Crystal & Space group & Case & Theory & Result \\
\hline
cubic CoGaIrZn & F4̄3m & - & PBEsol & near-Fermi-level density of states (DOS, window half-width ≈ 0.2 eV) 0.421 states/eV per atom; average vF 5.359 10⁵ m/s; Hill-averaged shear modulus GH 85.84 GPa; Young's modulus (Voigt–Reuss–Hill average) 227.6 GPa; elastic constant C11 293.6 GPa; elastic constant C12 180.3 GPa \\
Ti2CoH2 & I4/mmm & - & r2SCAN+SOC & near-Fermi-level density of states (DOS, window half-width ≈ 0.2 eV) 0.517 states/eV per atom; largest atomic spin magnetic moment 1.370 μ_B; largest magnitude of the atomic orbital moment μL 0.040 μ_B \\
cubic Cu₇In & Fm3̄m & - & revTPSS & near-Fermi-level density of states (DOS, window half-width ≈ 0.2 eV) 0.238 states/eV per atom \\
cubic GaIrV₆ & Pm3̄ & - & PBEsol & near-Fermi-level density of states (DOS, window half-width ≈ 0.2 eV) 0.951 states/eV per atom; Hill-averaged shear modulus GH 103.3 GPa; Young's modulus (Voigt–Reuss–Hill average) 268.2 GPa; elastic constant C11 389.2 GPa; elastic constant C12 137.7 GPa; elastic constant C44 90.51 GPa \\
tetragonal AgMoZn₂ & P4/mmm & - & HSE06 & near-Fermi-level density of states (DOS, window half-width ≈ 0.2 eV) 0.253 states/eV per atom; average vF 8.739 10⁵ m/s \\
CdI2-type palladium ditelluride & - & - & TPSS & near-Fermi-level density of states (DOS, window half-width ≈ 0.2 eV) 0.487 states/eV per atom; average vF 6.549 10⁵ m/s \\
orthorhombic AuC₂Ca & Amm2 & - & vdW-DF3-opt1 & near-Fermi-level density of states (DOS, window half-width ≈ 0.2 eV) 0.284 states/eV per atom; average vF 4.710 10⁵ m/s \\
CuAl2-type NiTa₂ & - & +2% biaxial strain in the (100) plane & HSE06 & near-Fermi-level density of states (DOS, window half-width ≈ 0.2 eV) 0.667 states/eV per atom; strain energy per atom 12.80 meV atom⁻¹; half-trace of the in-plane stress tensor (compression negative) 6.505 GPa \\
tetragonal AsBi₂Ga₃ & I4̄m2 & on the lattice of Ga3AsSb2 & BEEF-vdW & near-Fermi-level density of states (DOS, window half-width ≈ 0.2 eV) 0.079 states/eV per atom \\
tetragonal AlCu₂InNi₂Ti₂ & P4̄m2 & on the lattice of Ti2Pt2Cu2InAl & rVV10 & near-Fermi-level density of states (DOS, window half-width ≈ 0.2 eV) 0.620 states/eV per atom \\
AgCu2AuSn2 & I4mm & - & PBEsol+D3 & near-Fermi-level density of states (DOS, window half-width ≈ 0.2 eV) 0.309 states/eV per atom \\
hexagonal AlC₂InNb₄ & P6̄m2 & - & HISS & near-Fermi-level density of states (DOS, window half-width ≈ 0.2 eV) 0.346 states/eV per atom \\